cryolite-type Na3ScCl6 by r²SCAN → elastic constant (C46) -0.8 GPa
Fe3GaB in C2/m by r²SCAN → elastic constant (C46) 11.4 GPa
LaTa3O9 in C2/m by r²SCAN → elastic constant (C46) 4.4 GPa
SrGeTeO6 in P-31c by r²SCAN → elastic constant (C11) 260 GPa, elastic constant (C12) 111 GPa, elastic constant (C13) 55.6 GPa, elastic constant (C33) 129 GPa, elastic constant (C44) 45.0 GPa, elastic constant (C15) 19.8 GPa
C14H8Cl2O2 in P2/c by r2SCAN+rVV10 → elastic constant (C44) 3.5 GPa, elastic constant (C55) 7.7 GPa, elastic constant (C66) 6.1 GPa, elastic constant (C15) -1.8 GPa, elastic constant (C25) -1.0 GPa, elastic constant (C35) -3.4 GPa
CuZrTiSe4 in Imma by r²SCAN → elastic constant (C11) 113 GPa, elastic constant (C12) 49.3 GPa, elastic constant (C13) 57.0 GPa, elastic constant (C22) 123 GPa, elastic constant (C23) 57.3 GPa, elastic constant (C33) 106 GPa
FePdOTe in P4/nmm by r²SCAN → elastic constant (C11) 165 GPa, elastic constant (C12) 115 GPa, elastic constant (C13) 33.0 GPa, elastic constant (C33) 116 GPa, elastic constant (C44) 6.0 GPa, elastic constant (C66) 93.7 GPa
Mn3RhP2 in Pmc2_1 by r²SCAN → elastic constant (C44) 54.3 GPa, elastic constant (C55) 64.4 GPa, elastic constant (C66) 55.4 GPa